Computed values

PET-OMat-S (machine-learned potential) run on LiMg2Sn (#8) finished: formation energy from the elements = -0.1 eV/atom